Computed values

r2SCAN+rVV10 run on hydroxylated β-Ga2O3(010), with 5.8 terminal OH and 5.8 bridging OH per nm², surface O atom (bonded to H and Ga, and to Ga of the adsorbate; 0.3 Å below the adsorbate-free surface's top heavy atom) beside the adsorbed product of the step O-GaEt2* + O3 → O-GaEt(CH2CH2-OOOH)* (earlier: GaEt3 binds at O-H and loses Et as C2H6), coverage 0.73 per nm² (remark: the product may have lower forms) finished: O–H bond length = 0.97 Å, O–Ga bond length = 1.91 Å, interatomic distance of the O-Ga bond (substrate to adsorbate) = 1.98 Å
r2SCAN meta-GGA run on Ti2CN (I4_1/amd, tetragonal), calcium diffusing by the vacancy mechanism, ordered alloy, substitutional on the Ti site, paired with a Ti vacancy (remark: not checked against measurements; activation energies built on it missed their lab check) finished: 3D migration barrier = 4.40 eV, maximum saddle-point energy of the dopant-moving jumps, with the lowest dopant–vacancy pair as zero = 3.59 eV
r2SCAN+rVV10 run on HfO2(001) (monoclinic, hydroxylated, 7.6 bridging OH/nm²), band of the O-H stretch of hydrogen-bonded OH bonded to two Hf (the lower in wavenumber of 2 such; one mode per cell) at the reacting site before the step O-H* + O-HfCl3* → (O)2HfCl2* + HCl (earlier: HfCl4 binds at O-H and loses Cl as HCl; one surface proton had also moved), 1.1 nm² per periodic cell (remark: such values missed their lab check in r2SCAN+rVV10; rough for a hydrogen-bonded group) finished: Morse estimate of the anharmonic vibrational wave number = 2857 1/cm
r2SCAN+rVV10 run on GaMe3 adsorbed on hydroxylated tetragonal SrTiO3(001), SrO-ended, with 3.3 OH that bridge two Sr and 3.3 lattice OH per nm², intact molecule, surface coverage 0.83 nm^-2 (remark: not checked against measurements; the real surface's reconstruction is left out; the surface is metastable, as it has a lower form; a bond of the surface opens) finished: ΔE_ads (negative means binding) = -1.88 eV
r2SCAN meta-GGA run on TaSi2 (P6222), free-standing 0.43 nm thick (10-11) film, 11 atomic layers, both faces Si-terminated and cut 0.67 Å above the next Si layer (remark: magnetic here, unlike the bulk, perhaps spuriously; functionals differ widely on its moments) finished: max. site magnetic moment = 0.32 μB, minimum local magnetic moment (negative if antiparallel to the largest) = 0.00 μB, net total of the atom-resolved magnetic moments (11-atom cell) = 0.48 μB
rev-vdW-DF2//r2SCAN+rVV10 run on SiH(NMe2)3 adsorbed on fluorinated bixbyite In2O3(111), with 3.4 bridging F per nm², coverage 0.56 per nm², intact (remark: not checked against measurements; at best metastable, as a reacted form is lower in r2SCAN+rVV10; a bond of the surface opens) finished: ΔE_ads (negative means binding) = -1.39 eV
r2SCAN on HSE06 geometries run on AlN, Ni_Al center, charge +1, spin 1, about C3v symmetry, nucleus: Al with 4 N at 1.89 Å, 5.03 Å from the atom with the most spin (remark: may be spin-contaminated) finished: e²qQ/h of ²⁷Al = 0.60 MHz, ∫(ρ↑ − ρ↓) dV over the atom's Voronoi cell = 0.001 electrons
rev-vdW-DF2 run on CH3 adsorbed on Al-terminated Al3Ta(110) precovered with 17.9 Ta per nm², 1.4 nm² cell (remark: this method missed its lab check on clean surfaces) finished: binding energy to the surface (negative if bound) = -3.11 eV, ΔΔE_ads vs. clean surface (positive = weaker binding) = -0.98 eV
r2SCAN on HSE06 geometries run on quartz (SiO2) (P3_221, trigonal), Hf_Si–S_O, charge +3, spin 1/2, about C1 symmetry, nucleus: O with 2 Si at 1.59 to 1.64 Å, 3.89 Å from the atom with the most spin (remark: in a test radical the isotropic part was over 25% off the all-electron value) finished: ¹⁷O A_iso = -3.93 MHz, axial component of the ¹⁷O hyperfine tensor, (A∥ − A_iso)/2 = -0.86 MHz
r2SCAN meta-GGA run on amorphous oxide with a metal composition of In:Ga:Zn = 2:1:2, O atom (bonded to 3 In and 1 Zn; 3.22 Å from the defect) at an O vacancy (charge +2; the missing O was bonded to 2 In, 1 Ga and 1 Zn; nearest metals Ga at 1.6 Å, Zn at 1.9 Å, In at 2.5 Å, In at 2.7 Å and In at 3.3 Å) (remark: such values missed their lab check; a learned potential made the glass; includes a lasting rearrangement of the glass) finished: ¹⁷O QCC (C_Q) = -2.24 MHz, electric field gradient asymmetry parameter = 0.42
RPBE + harmonic transition-state theory on rescaled r2SCAN geometries and vibrations run on Ta4N5 (I4/m, tetragonal), diffusion of interstitial fluorine, via kick-out of N by F, along the fastest diffusion direction, [001] (remark: not checked against measurements; the barrier for three-dimensional diffusion is at rougher settings; one hop wasn't confirmed by a DFT saddle, so a barrier may be higher; most of the impurity would be trapped at vacancies, so a measured diffusivity would be lower) finished: log₁₀ D (D in m²/s) at 100 °C = -40.5, log₁₀ D (D in m²/s) at 400 °C = -25.2, log₁₀ D (D in m²/s) at 800 °C = -18.1, activation energy for diffusion from the Arrhenius slope at 400 °C = 2.54 eV, log10 of the diffusion pre-exponential factor D0 (m²/s) at 400 °C = -6.1
r2SCAN meta-GGA run on antipolar orthorhombic Pbca HfO2 with cation fractions of 9.38% scandium and 9.38% phosphorus, relaxed lattice parameters and positions (zero stress), one Hf26Sc3P3O64 SQS, no configurational averaging (remark: not checked against measurements) finished: E − E_Pca2_1 = 15.1 meV per formula unit
r2SCAN+rVV10 run on SiOCN glass (H atomic fraction 11%, model stoichiometry Si40O40N18C10H14), reaction Si-O + HBr → Si-Br + H-O of one molecule with one Si-O bond, initial state with the molecule next to one 1.63 Å bond chosen for a low-lying TS, where the attacked Si has 4 O neighbors and the leaving O has 2 Si, at 156° to that bond (remark: the glass is a bond-switching model) finished: Si(attacked)–O(leaving) distance = 1.62 Å, distance from the molecule-derived Br to the attacked Si site = 4.27 Å, Br–H distance (Br from the molecule, H the transferred atom) = 1.44 Å, distance between the leaving O and the transferred H = 3.67 Å
DD-r2SCAN + one-dimensional multiphonon theory with HSE06 coupling run on Si2N2O (Cmc21), Cu on Si's site, net spin 4 μB at charge +1 and 3 μB at charge 0 (remark: from an extrapolated curve; such values missed their lab check badly, and real capture can be far faster) finished: direct MPE hole capture cross section at room temperature (initial charge 0) = 6e-16 cm²
optB88-vdW//rev-vdW-DF2 run on bimolecular surface reaction of WF6 and AlH3 adsorbates to WF5 and AlH3F adsorbates on the (110) face of tungsten (remark: the same calculation in rev-vdW-DF2 missed its lab check; an adsorbed state has a lower form, perhaps behind a barrier; the path may rise further; only an estimate, as no saddle converged) finished: reaction barrier referenced to the separately adsorbed reactants = 0.21 eV
HSE06-D3(BJ)//r2SCAN+rVV10 run on hydroxylated α-Al2O3(0001) with 15.3 bridging OH per nm², reaction O-H* + YCp3 → O-Y(C5H5)2* + CpH (first ligand exchange), A_cell = 1.37 nm² (remark: not checked against measurements; a ligand has slipped in that state) finished: initial-state adsorption energy ΔE_ads (negative if energetically favourable) = -1.23 eV
harmonic transition-state theory on rev-vdW-DF2 run on Ru(CO)5* → Ru(CO)4* + CO* step on Al-terminated RuAl(100) already holding 5.0 C2H5* per nm², slab cell with a surface area of 1.61 nm² (remark: this method missed its lab check on clean surfaces' barriers; may be too fast, as any rise to the separated fragments isn't counted) finished: log10(kf/s⁻¹) at 200 °C = 0.2, log10(kf/s⁻¹) at 300 °C = 2.4, log10(kf/s⁻¹) at 400 °C = 4.0, log10 of the reactive sticking coefficient at 300 °C, neglecting site blocking by the layer = -12.6
LAK on r2SCAN geometries run on gallium zinc oxide (amorphous, 5 Ga per 1 Zn), O atom (bonded to 3 Ga; 3.81 Å from the defect) at interstitial H (charge -1; as H on metal; nearest metals Ga at 1.7 Å, Ga at 1.9 Å, Ga at 2.7 Å, Ga at 3.3 Å and Ga at 3.4 Å) (remark: such values missed their lab check; a learned potential made the glass; usually not the lowest form at this charge) finished: ¹⁷O QCC (C_Q) = 5.45 MHz
HSE06 on r2SCAN+rVV10 geometries run on antipolar orthorhombic (Pbca) ZrO2 with Mg on 6.25% of the cation sites and Mo on 6.25% of the cation sites, stress-free, one quasi-random Zr28Mg2Mo2O64 cell (remark: not checked against measurements) finished: calculated band gap (counting any defect levels) = 3.29 eV
r2SCAN+rVV10 run on RuCp2 adsorbed on hydroxylated monoclinic ZrO2(001), with 7.5 bridging OH per nm², intact molecule, surface coverage 0.93 nm^-2 finished: net charge of the adsorbed species by Bader partitioning = 0.03 e, vacuum level shift upon adsorption = -0.44 eV
r2SCAN-D4//ωB97X-D3(BJ) run on the gas-phase dissociative ionization e⁻ + Hf(OMe)4(OMe2) → Hf(OMe)3(OMe2)⁺ + OCH3 + 2 e⁻ (remark: not checked against measurements) finished: thermochemical threshold at 0 K = 9.01 eV
r2SCAN molecular dynamics run on F/Al(110) at a coverage of 26.7 atoms/nm², recoil ejection of F from the surface, outermost F atom with 2 F-Al bonds to the surface, recoil along the outward surface normal, 0.90 nm² cell, 0 K (remark: not checked against measurements) finished: outward kinetic energy of the emitted fluorine atom far from the surface, estimated for a recoil of 9.202 eV = 0.33 eV, outward kinetic energy of the emitted fluorine atom far from the surface, estimated for a recoil of 11.32 eV = 2.71 eV
RPBE//rev-vdW-DF2 run on elementary step CH3CHCH2* + * → CH2CHCH2* + H* on Rh(100) (remark: not checked against measurements) finished: reaction energy at infinite separation of the adsorbed species = -0.22 eV
r2SCAN+rVV10//rev-vdW-DF2 run on reaction 3 ZrI4(g) + 2 SiCl4(g) + 6 H2(g) → ZrSi2(s) + 2 ZrCl4(g) + 12 HI(g) (remark: this method missed its lab check, putting depositions too far uphill) finished: reaction energy (electronic) = 8.98 eV, free energy change of the reaction at 200 °C, 1 bar of each gas = 6.31 eV, free energy change of the reaction at 300 °C, 1 bar of each gas = 5.83 eV, free energy change of the reaction at 400 °C, 1 bar of each gas = 5.36 eV
RPBE run on ZrSi (Cmcm, orthorhombic), O_i–V_Zr (remark: not checked against measurements) finished: formation energy above that of the most favorable O site, at the Zr-rich extreme where the formation energy of a native defect falls to zero = 5.89 eV, formation energy above that of the most favorable O site, at the Si-rich extreme where the formation energy of a native defect falls to zero = 0.34 eV, formation energy relative to the most stable O site, at the midpoint of the chemical potential range = 2.38 eV
LAK on r2SCAN geometries run on indium gallium oxide (amorphous, 3 In per 1 Ga), hydroxyl's H at interstitial H (charge +1) (remark: such values missed their lab check, which had only other elements; a learned potential made the glass; some sites aren't minima in HSE06; some sites include a lasting rearrangement of the glass) finished: unsigned quadrupolar coupling C_Q of the ²H nucleus, average of the 3 sites where its oxygen atom has bonds to 1 In and 1 Ga = 0.258 MHz
PBEsol on r2SCAN geometries run on RhAl (Pm-3m), Ir migration by the vacancy mechanism, starting from Ir on Al's site and a vacancy of Al, whose lowest pair has Ir moved to Rh's site (remark: the same calculation in r2SCAN missed its lab check; an upper bound) finished: diffusion activation energy at constant vacancy concentration = 2.01 eV
r2SCAN on HSE06 geometries run on HfZrO4 (Pc), La on Hf's site, polar orthorhombic phase, Hf and Zr in alternate (001) planes, charge +1, spin 1, about C1 symmetry, nucleus: Zr with 7 O at 2.03 to 2.28 Å, 8.3 Å from the atom with the most spin (remark: a lower, rearranged state exists; the defect's images may have set the spin's place; the isotropic part lacks core polarization; in a test radical the isotropic part was over 25% off the all-electron value) finished: ⁹¹Zr anisotropic hyperfine coupling constant b (A∥ = a + 2b) = -2.89 MHz
HSE06-D3(BJ)//r2SCAN+rVV10 with a CCSD(T) cluster correction run on 4H-SiC(0001) with 1 ML OH (one per top Si), reaction O-H* + ZnEt2 → O-ZnEt* + C2H6 (first ligand exchange), A_cell = 0.98 nm² (remark: not checked against measurements; on the hexagonally stacked one of this polytype's two terraces) finished: initial-state adsorption energy ΔE_ads (negative if energetically favourable) = -0.56 eV, E(separated products) − E(separated reactants) = -1.91 eV, pre-desorption reaction energy E_rxn (vs. separated reactants) = -2.18 eV, gaseous product desorption energy = 0.27 eV
r2SCAN meta-GGA run on amorphous oxide with a metal composition of In:Ga:Zn = 3:2:1, In atom (with a share of the trapped electrons; neighbours O at 2.16, 2.17, 2.21, 2.22 and 2.28 Å; nearest metal In at 2.92 Å; 4.47 Å from the defect) at interstitial H (charge -1; as a hydroxyl; nearest metals Ga at 2.3 Å, Ga at 2.5 Å, In at 2.6 Å, In at 3.1 Å and In at 3.2 Å) (remark: such values missed their lab check, which had only other elements; a learned potential made the glass; metals trap two of the electrons, and in HSE06 such forms are almost never as stable as charge +1; includes a lasting rearrangement of the glass) finished: C_Q(¹¹⁵In) = -95 MHz, electric field gradient asymmetry parameter = 0.69
rev-vdW-DF2 run on clean (0001) surface of cobalt, band of the skeletal bend at CH bonded to two C and Co (the higher in wavenumber of 2 such; 2 modes per cell) at the reacting site after the step aniline → NHPh* + H* (aniline dissociates at a bond to H), 0.8 nm² per periodic cell (remark: not checked against measurements; the product may have lower forms) finished: surface-normal component of the infrared intensity per cell = 0.6 km/mol
LAK on r2SCAN geometries run on indium zinc oxide (amorphous, 5 In per 1 Zn), O atom (bonded to 3 In and 1 Zn at 1.95 to 2.47 Å), no defects, quench #5 (remark: such values missed their lab check; a learned potential made the glass; the sign means little, as η is near 1) finished: ¹⁷O QCC (C_Q) = 2.02 MHz